Calculated properties

When a Ge(Si) center in Ge2S4Si (space group P21/c, monoclinic) is calculated with r²SCAN+rVV10 with HSE06 band edges, the unpaired electrons (charge +1) is 1, the unpaired electrons (charge 0) is 0.00 and the unpaired electrons (charge -2) is 0.00. When interstitial Mo in ZrMo2O8 (space group C2/m) is calculated with r²SCAN+rVV10 with HSE06 band edges (remark: further charges may be stable), the unpaired electrons (charge +6) is 0.00, the unpaired electrons (charge +5) is 1, the unpaired electrons (charge +4) is 0.00, the unpaired electrons (charge +3) is 1, the unpaired electrons (charge +2) is 0.00 and the unpaired electrons (charge +1) is 1. We ran r²SCAN with HSE06 band edges on Mn on Mg's site in Sr2MgMoO6 (space group I4/m) and found that its unpaired electrons (charge +4) is 3, its unpaired electrons (charge +2) is 3, its unpaired electrons (charge +1) is 4 and its unpaired electrons (charge 0) is 5. When a V(Mg) center in CdMg5O6 (space group C2/m, monoclinic) (site 4h at 0 0.17 0.5) is calculated with r²SCAN with HSE06 band edges (remark: further charges may be stable), the unpaired electrons (charge -1) is 1 and the unpaired electrons (charge -2) is 0.00. We ran r²SCAN+rVV10 with HSE06 band edges on a Si(V) center in AgVO3·H2O (space group Pnma, orthorhombic) (remark: further charges may be stable) and found that its unpaired electrons (charge 0) is 1 and its unpaired electrons (charge -1) is 0.00. When an Al(Mg) center in MgNa2O12Si5 (space group P2/c, monoclinic) is calculated with r²SCAN with HSE06 band edges (remark: further charges may be stable), the unpaired electrons (charge +1) is 0.00 and the unpaired electrons (charge 0) is 1. When Mg vacancy in Mg2SnGeN4 (space group Pmn21) is calculated with r²SCAN with HSE06 band edges, the unpaired electrons (charge +4) is 0.00, the unpaired electrons (charge +3) is 1, the unpaired electrons (charge +2) is 0.00, the unpaired electrons (charge -1) is 1 and the unpaired electrons (charge -2) is 0.00. When a Ni(Ag) center in AgK2Sb (space group Cmcm, orthorhombic) is calculated with r²SCAN+rVV10 with HSE06 band edges, the unpaired electrons (charge +1) is 2, the unpaired electrons (charge 0) is 1 and the unpaired electrons (charge -1) is 0.00. We ran r²SCAN with HSE06 band edges on Sr on Rb's site in RbMoO3(IO3) (space group Pna21) (remark: further charges may be stable) and found that its unpaired electrons (charge +1) is 0.00 and its unpaired electrons (charge 0) is 1. When a K(Ba) center in Ba3O9Sc4 (space group R-3m, rhombohedral) (site 6c at 0 0 0.42) is calculated with r²SCAN with HSE06 band edges (remark: further charges may be stable), the unpaired electrons (charge 0) is 1 and the unpaired electrons (charge -1) is 0.00. We ran r²SCAN with HSE06 band edges on a Ta(Mo) center in Ag2Mo2O7 (space group P-1, triclinic) (site 2i at 0.24 0.73 0.04) and found that its unpaired electrons (charge 0) is 1 and its unpaired electrons (charge -1) is 0.00. We ran r²SCAN with HSE06 band edges on Al on N's site in Al17O21N3 (space group P1) (site 1a at 0.48 0.24 0.51) and found that its unpaired electrons (charge +3) is 1, its unpaired electrons (charge 0) is 0.00, its unpaired electrons (charge -1) is 1 and its unpaired electrons (charge -2) is 0.00. When a V(Ge) center in GeMg6O8 (space group Fm-3m, cubic) is calculated with r²SCAN with HSE06 band edges (remark: further charges may be stable), the unpaired electrons (charge -2) is 2, the unpaired electrons (charge -3) is 1 and the unpaired electrons (charge -4) is 0.00. When F on O's site in BaBiSbO6 (space group P-31c) is calculated with r²SCAN with HSE06 band edges (remark: further charges may be stable), the unpaired electrons (charge +1) is 0.00 and the unpaired electrons (charge 0) is 1. We ran r²SCAN with HSE06 band edges on interstitial Na in Na2Te2O5 (space group C2/c) (remark: further charges may be stable) and found that its unpaired electrons (charge +1) is 0.00 and its unpaired electrons (charge 0) is 1. When a V(Nb) center in Cu6NbSe8Ta (space group F-43m, cubic) is calculated with r²SCAN with HSE06 band edges (remark: further charges may be stable), the unpaired electrons (charge +1) is 0.00, the unpaired electrons (charge 0) is 1, the unpaired electrons (charge -1) is 2 and the unpaired electrons (charge -2) is 3.